DFT results

Formula, Symmetry, Case, Method, Remark, Result
Hg0.733Ti0.267Se, F-43m, random alloy, r2SCAN+rVV10, "The cell didn't keep the structure that is given, since its atoms moved up to 1.5 Å from their sites, so its values are those of a distorted form", average length of the mercury–selenium bonds in this structure 2.73 Å; average length of the titanium–selenium bonds in this structure 2.52 Å
Y₅Ge₂Sn₂, Cmce, random alloy, r2SCAN, "The cell didn't keep the structure that is given, since it was strained by 5%, so its values are those of a distorted form", average length of the yttrium–germanium bonds in this structure 3.07 Å; average length of the yttrium–tin bonds in this structure 3.19 Å; avg. bond distance d(Ge–Ge) 3.18 Å; average length of the germanium–tin bonds in this structure 3.06 Å; avg. bond distance d(Sn–Sn) 2.94 Å
Sn(O₁₋ₓTeₓ)₂ (x = 0.0625), P4₂/mnm, random alloy, r2SCAN, "The cell didn't keep the structure that is given, since its atoms moved up to 2.2 Å from their sites, so its values are those of a distorted form; The semilocal gap was 1.58 eV narrower at other k-points than at the end members' valleys, so the gap is too wide by about that", average length of the tin–oxygen bonds in this structure 2.13 Å; average length of the tin–tellurium bonds in this structure 2.82 Å
PbₓSc₁₋ₓSe (x = 0.733), Fm3̄m, random alloy, r2SCAN+rVV10, "The cell didn't keep the structure that is given, since its atoms moved up to 1.1 Å from their sites and it was strained by 9%, so its values are those of a distorted form", average length of the lead–selenium bonds in this structure 3.22 Å; average length of the scandium–selenium bonds in this structure 2.77 Å
SrMoₓCo₁₋ₓO₃ (x = 0.75), P4/mmm, random alloy, r2SCAN+U, "The cell didn't keep the structure that is given, since the atoms of one kind of site moved 0.19 Å together, so its values are those of a distorted form; One of its two starts of the spins gave no result, and may have been far lower, so its energies are only upper limits", average length of the molybdenum–oxygen bonds in this structure 1.99 Å; average length of the cobalt–oxygen bonds in this structure 2.08 Å
Re₁₋ₓHfₓ (x = 0.25), P6₃/mmc, random alloy, r2SCAN, "The cell didn't keep the structure that is given, since the atoms of one kind of site moved 0.42 Å together, its atoms lie 0.40 Å (rms) from their sites and it was strained by 11%, so its values are those of a distorted form", avg. bond distance d(Re–Re) 2.88 Å; average length of the rhenium–hafnium bonds in this structure 2.90 Å; avg. bond distance d(Hf–Hf) 2.97 Å
Pb0.371Ge0.629Te, Fm-3m, random alloy, r2SCAN+rVV10, "The cell didn't keep the structure that is given, since the atoms of one kind of site moved 0.16 Å together, so its values are those of a distorted form", average length of the lead–tellurium bonds in this structure 3.22 Å; average length of the germanium–tellurium bonds in this structure 3.08 Å
Si₂.₂₂₂Te₀.₇₇₈N₄, P1, random alloy, r2SCAN, "The cell didn't keep the structure that is given, since its atoms moved up to 2.0 Å from their sites and the atoms of one kind of site moved 0.86 Å together, so its values are those of a distorted form", average length of the silicon–nitrogen bonds in this structure 1.77 Å; average length of the tellurium–nitrogen bonds in this structure 2.25 Å
CdₓSn₁₋ₓS (x = 0.625), P6₃mc, random alloy, r2SCAN+rVV10, "The cell didn't keep the structure that is given, since its atoms moved up to 1.9 Å from their sites and it was strained by 5%, so its values are those of a distorted form", average length of the cadmium–sulfur bonds in this structure 2.55 Å; average length of the tin–sulfur bonds in this structure 2.81 Å
Ni0.625Cr0.375O, Fm-3m, random alloy, r2SCAN+U, "The cell didn't keep the structure that is given, since it was strained by 10%, so its values are those of a distorted form", average length of the nickel–oxygen bonds in this structure 2.14 Å; average length of the chromium–oxygen bonds in this structure 2.22 Å
Hf0.733Zn0.267Rh, Pm-3m, random alloy, r2SCAN, "The cell didn't keep the structure that is given, since it was strained by 7%, so its values are those of a distorted form", average length of the hafnium–rhodium bonds in this structure 2.77 Å; average length of the zinc–rhodium bonds in this structure 2.77 Å
AlₓTb₁₋ₓB₂ (x = 0.5), P6/mmm, random alloy, r2SCAN, "The cell didn't keep the structure that is given, since its atoms moved up to 1.0 Å from their sites, so its values are those of a distorted form", average length of the aluminum–boron bonds in this structure 2.70 Å; average length of the terbium–boron bonds in this structure 2.67 Å
Zn2V0.5P1.5O7, C2/m, random alloy, r2SCAN, "The cell didn't keep the structure that is given, since its atoms lie 0.31 Å (rms) from their sites, so its values are those of a distorted form", average length of the vanadium–oxygen bonds in this structure 1.71 Å; average length of the phosphorus–oxygen bonds in this structure 1.54 Å
Mg₂.₂₅Sn₀.₇₅N₂, Ia3̄, random alloy, r2SCAN, "The cell didn't keep the structure that is given, since its atoms moved up to 1.9 Å from their sites and it was strained by 6%, so its values are those of a distorted form", average length of the magnesium–nitrogen bonds in this structure 2.25 Å; average length of the tin–nitrogen bonds in this structure 2.49 Å
Pt1.5Sc1.5In, Pm, random alloy, r2SCAN, "The cell didn't keep the structure that is given, since its atoms moved up to 3.9 Å from their sites and it was strained by 8%, so its values are those of a distorted form", avg. bond distance d(Pt–Pt) 4.21 Å; average length of the platinum–scandium bonds in this structure 3.60 Å; average length of the platinum–indium bonds in this structure 3.38 Å; avg. bond distance d(Sc–Sc) 4.40 Å; average length of the scandium–indium bonds in this structure 3.41 Å